Compound	Symmetry	Theory	Enthalpy of formation [eV per atom]
KGeH3	R3m	GGA-PBEsol	-0.12